Simulation summary

HSE run on distorted perovskite calcium hafnium sulfide (100), 10.4 Å thick layer finished: calculated min. direct gap = 2.720 eV
SCAN run on Ba2SrS3 (10-10) [P-3m1], 3.8 Å thick layer finished: conduction band minimum below the vacuum level = 1.73 eV
r²SCAN run on In4Au8BiSb3 [Fmm2] finished: density of states N(E) averaged over approximately E_F ± 0.4 eV = 0.366 states/eV per atom, energy of mixing ΔE_mix (reference states: InAu2Bi and InAu2Sb, both in space group Pmma) = -1.812 meV per atom
SevenNet-l3i5 (machine-learned potential) run on Sr2Au [Pnnm] finished: bulk modulus B_0 = 25 GPa
HSE run on YSc2Ir3 (110) [P4/mmm], 4.6 Å thick layer finished: calculated band gap = 0.00 eV
HSE run on LaPd5Al2 (100) [I4/mmm], 4.2 Å thick layer finished: work function φ = 3.80 eV
HSE run on InAl5 [P4/mmm], point defect Zn_Al (site 1 of 3), 1/20 substitution (remark: doubtful: the k-mesh, or the interpolation on it, may be too coarse) finished: substitution energy = 0.04 eV
PET-OMat-S (machine-learned potential) run on Ba3Pd2Zn4 [C2/m] (remark: without LO-TO splitting) finished: highest phonon wavenumber at q = 0 (without LO–TO splitting) = 149 cm⁻¹